DFT results

## aluminum acetylacetonate species Al(acac)(CH$_3$)$_2$ on Rh(111), acac: acetylacetonate
RPBE//rev-vdW-DF2 results
remark: the same calculation in rev-vdW-DF2 missed its lab check; a bond is so stretched that an adsorbate may be little more than its pieces; some starts fell apart, so it may be short-lived
E$_{ad}$ (negative = bound): 0.54 eV
E$_f$ (vs. Al(s), CH$_4$(g), H$_2$O(g), H$_2$(g)): 6.33 eV

## amorphous InGaZnO4, In atom (with a share of the trapped electrons; neighbours O at 2.15, 2.17, 2.27 and 2.35 Å; nearest metal Zn at 2.69 Å; 3.96 Å from the defect) at interstitial H (charge -1; as a hydroxyl; nearest metals Ga at 2.3 Å, Ga at 2.4 Å, Ga at 2.7 Å, Zn at 2.7 Å and Zn at 2.7 Å)
r²SCAN results
remark: such values missed their lab check, which had only other elements; a learned potential made the glass; the structure isn't a minimum in HSE06; it may ionize in a larger cell; metals trap two of the electrons, and in HSE06 such forms are almost never as stable as charge +1; includes a lasting rearrangement of the glass
¹¹⁵In quadrupole coupling C_Q (eQV_zz/h): -243 MHz
EFG tensor asymmetry: 0.69

## Y3SnC (Pm-3m), r2SCAN structure
HSE06 results
average Fermi velocity: 5.05 ×10⁵ m/s

## otherwise clean 2×1 surface of fully strained Si$_{0.75}$Ge$_{0.25}$(001) on Si, in-plane strain −1.0%, reaction Cl* + H* → HCl(g) (recombinative desorption) at neighbouring atoms of two dimers in one row (Si-Cl and Ge-H), 2.36 nm² cell
RPBE//r2SCAN+rVV10 results
remark: not checked against measurements; one random arrangement of the alloy
reaction energy with products at infinite separation: 1.51 eV

## reactant complex of the gas-phase reaction Zr(N(CH3)2)4 + Si(NH2)4 → Zr(NHSi(NH2)3)(N(CH3)2)3 + HN(CH3)2, singlet; second reactant: a molecular model of an amino group; surface modeled: silicon nitride
ωB97X-D3(BJ) results
H-N internuclear distance for the bond formed in going from reactants to products: 2.68 Å
Mayer bond index of the H-N bond that the reaction creates: 0.00

## hydrogen-covered GaN(000-1), reaction In(CH3)3(g) + H* → In(CH3)2* + CH4(g) (exchange with a surface group; the molecule's C atom bonds to the surface group's H atom, and the rest of the molecule stays on the surface) at a surface N atom, H on three top atoms in four, 1.05 nm² cell
rev-vdW-DF2//r2SCAN+rVV10 results
remark: not checked against measurements
activation energy with respect to the adsorbed reactant: 1.25 eV
TS energy vs. separated reactants: -0.28 eV
reverse barrier height with respect to the products in their adsorbed state: 1.06 eV

## amorphous HfO$_2$ with 6.7 OH/nm² after adsorption of 0.8 HCl/nm², reaction HCl(g) → HCl(surface, split or whole), 1.20 nm² cell
r2SCAN+rVV10 results
remark: not checked against measurements; a rebuilt layer, which a real surface needn't reach; one patch of a glass that a learned potential made
integral reaction energy at this coverage, averaged from zero coverage: -1.89 eV

## the gas-phase reaction C2H6 → 2 CH3
r2SCAN-D4//PBE0-D3(BJ) results
ΔH_298K of reaction: 343.5 kJ/mol

## the reaction SiH2* → SiH* + H* on Ru(10-15)
harmonic transition-state theory on rev-vdW-DF2 results
remark: this method missed its lab check on barriers
log10(k$_1$/s⁻¹), forward step, T = 200 °C: 12.3
log10(k$_1$/s⁻¹), forward step, T = 300 °C: 12.5
log10(k$_1$/s⁻¹), forward step, T = 400 °C: 12.6
log10(k$_{rev}$/s⁻¹) at 300 °C, per site at unit coverages: 4.4

## amorphous Al$_2$O$_3$ surface bearing 7.2 OH groups per nm², reaction C4H11Si* + H* → C4H10 + H2Si* at a full inhibitor layer of butylsilane (bound by SiH3(nBu) + H* → SiC4H11* + H2; 2.7 per nm²), 1.11 nm² cell
transition-state theory on r2SCAN+rVV10 results
remark: this method missed its lab check on layers' densities and losses; one patch of a glass that a learned potential made; the loss may only thin the layer; the slab has a lower form; with estimated vibrations
log10(r$_{net}$ / s⁻¹) per site at 150 °C, competing reactions neglected: -7.1
log10(r$_{net}$ / s⁻¹) per site at 250 °C, competing reactions neglected: -3.3
log10(r$_{net}$ / s⁻¹) per site at 350 °C, competing reactions neglected: -0.7
log10(r$_{net}$ / s⁻¹) per site at 450 °C, competing reactions neglected: 1.2

## two-atom system of uncharged Mg and Mo in free space, lowest electronic state found, head-on collision, by centre-of-mass energy
scalar-relativistic r2SCAN results
remark: not checked against measurements
apsis of the collision at 1000 eV: 0.501 Å
apsis of the collision at 3000 eV: 0.3298 Å

## diffusion of the Si vacancy along the coherent interface of C54 TiSi2(001) with O-terminated α-quartz SiO2(0001), matched at 1:1 surface cells, rotated by 0.1°, SiO2 strained by -2.9% and -3.4%, with a the shortest axis and c the longest
r²SCAN results
remark: this method missed its lab check; an idealized interface
activation energy for migration along [110]: 1.51 eV
E$_m$ in the plane, perpendicular to [110]: 1.25 eV
migration barrier along the easiest direction, referenced to bulk: 0.86 eV
migration barrier in the easiest direction minus the bulk's, plus the segregation energy: -1.55 eV

## gaseous Ti(NH2)2(NMe2)2⁺, doublet, cation of: diamidobis(dimethylamido)titanium
ωB97X-D3(BJ) results
minimum Hirshfeld spin population on a single dimethylamido ligand: 0.12
highest dimethylamido-group spin population (Hirshfeld): 0.91

## Al(CH$_3$)F(ads) → AlF(ads) + CH$_3$(ads) on Mo(321)
harmonic transition-state theory on optB88-vdW//rev-vdW-DF2 results
remark: the same calculation in rev-vdW-DF2 missed its lab check on barriers
log10(k$_1$/s⁻¹), forward step, T = 200 °C: 12.0
log10(k$_1$/s⁻¹), forward step, T = 300 °C: 12.1
log10(k$_1$/s⁻¹), forward step, T = 400 °C: 12.2
log10(k$_{rev}$/s⁻¹) at 300 °C, per site at unit coverages: 6.8

## CH2CNH adsorbed on Si-terminated NiSi2(111)
rev-vdW-DF2 results
N-H bond length of the adsorbed species: 1.02 Å

## P42/nmc-phase Hf$_{0.5}$Zr$_{0.5}$O$_2$ with 12.5% W cation substitution compensated by vacancies on 6.25% of the cation sites, stress-free, one quasi-random Zr14Hf12W4O64 cell
r2SCAN+rVV10 results
remark: not checked against measurements; the tetragonal cell is distorted, and is tetragonal only on average
average high-frequency dielectric constant ε$_∞$: 5.00

## reaction MoCl$_4$(gas) + 6 SiH$_2$Cl$_2$(gas) ⟶ MoSi$_2$(solid) + 4 SiCl$_4$(gas) + 6 H$_2$(gas)
ωB97M-V with measured sublimation enthalpies and rev-vdW-DF2's formation energy of the solid results
remark: this method missed its lab check
change in enthalpy on reaction, ΔH, at 298 K: -5.53 eV

## SiCl2 adsorbed on β-Si3N4(0001) with 6.0 NH2 and 6.0 NH per nm², coverage 0.67 per nm², reacted: SiNH2Cl2 (with NH2 from the surface, on Si)
HSE06-D3//r2SCAN+rVV10 results
remark: not checked against measurements; other products may be lower
reactive adsorption energy from the gas (negative if exothermic): -2.08 eV

## gas-phase dissociation mmp → CH3OCH2C(O)CH3 + CH3, parent molecule: 1-methoxy-2-methyl-2-propoxyl radical
PBE0-D3(BJ)//ωB97X-D3(BJ) results
remark: not checked against measurements
energy required to break the bond at T = 0 K: 0.33 eV

## the gas-phase dissociative ionization e⁻ + MoCl4(NH2) → MoCl3(NH2) + Cl⁺ + 2 e⁻
PBE0-D3(BJ)//ωB97X-D3(BJ) results
remark: not checked against measurements
E$_{th}$ (thermochemical, 0 K): 15.47 eV

## interstitial H in amorphous Ga-Zn oxide (Ga:Zn = 1:1), charge +1, as a hydroxyl whose O is bonded to Ga at 1.89 Å, Ga at 2.15 Å, with the next O 1.65 Å from H
r²SCAN results
remark: a learned potential made the glass; this method's wavenumbers just missed their lab check
harmonic O–H stretch wavenumber: 3030 cm^-1
O–H distance: 0.999 Å
q$_{Bader}$(H): 0.62 e

## hydroxyl-covered monoclinic ZrO$_2$(-111) with 4.5 bridged OH groups per nm², band of the symmetric Si-C stretch of CH3 bonded to Si (one mode per cell) at the reacting site after the step O-H* + SiMe3(NMe2) → O-SiMe3* + HNMe2, 1.3 nm² cell
rev-vdW-DF2 results
remark: such values missed their lab check in r2SCAN+rVV10; the product may have lower forms
harmonic vibrational wavenumber ν̃: 601 cm^-1

## electron-impact fragmentation of TiCl(NH$_2$)$_2$ gas into the cation Ti(NH$_2$)$_2$⁺ and the atomic anion Cl⁻
B2GP-PLYP-D3(BJ)//ωB97X-D3(BJ) results
remark: not checked against measurements
E$_{th}$ (thermochemical, 0 K): 7.89 eV

## reaction CHCHCHCHC* → CHCHCH* + CHC* on Si-terminated PtSi(011) (axes b < a < c)
RPBE//rev-vdW-DF2 results
remark: the surface itself rearranges
reaction barrier measured from the adsorbed reactant: 1.76 eV